| Formula | Space group | Functional | Result |
|---|---|---|---|
| NaTi2SbO6 | R3 | r²SCAN | enthalpy of formation -2.6 eV/atom |
| AuCu3-type YTl3 | Pm-3m | r²SCAN | r2SCAN full-QHA average linear CTE at 300 K 25.6 10⁻⁶/K; fraction of the positive thermal expansion cancelled by negative-Grüneisen phonons at 300 K (r2SCAN) 0.0 % |